Calculated properties

formula	symmetry	system	functional	remark	²⁷Al isotropic hyperfine coupling constant [MHz]	axial part b of the aluminum-27 hyperfine interaction (A∥ = A_iso + 2b) [MHz]
wurtzite AlN	P63mc	Pd on Al's site, charge -1, spin 1, about Cs symmetry, nucleus: Al with 4 N at 1.89 to 1.91 Å, 4.94 Å from the atom with the most spin	PBEsol on HSE06 geometries	the isotropic part lacks core polarization	6.87	0.78
α-Al2O3	R-3c	Zn on Al's site next to interstitial H, charge +1, spin 1/2, about C1 symmetry, nucleus: Al with 6 O at 1.82 to 1.98 Å, 1.89 Å from the atom with the most spin	r2SCAN on HSE06 geometries	the isotropic part lacks core polarization	-20.7	0.67